Calculations on strontium zirconium tin oxide (Sr2ZrSnO6) (space group Fm-3m, cubic) with MACE-MPA-0 (machine-learned potential) yield an atomic volume of 14.3 Å³ per atom.
With DFT (r2SCAN), we obtain for CSi2Sn (space group Pmn2_1, orthorhombic) an atomic volume of 17.9 Å³ per atom.